Sr2CeSnO6 in P21/c by r2SCAN => mean Bader basin volume (Sr) 16.8 Å³, mean Bader basin volume (Ce) 15.2 Å³, mean Bader basin volume (Sn) 10.0 Å³, mean Bader basin volume (O) 14.6 Å³
Br12CdCu5 in #12 by r2SCAN+U+rVV10 => mean Bader basin volume (Cu) 12.2 Å³, mean Bader basin volume (Cd) 16.7 Å³, mean Bader basin volume (Br) 31.8 Å³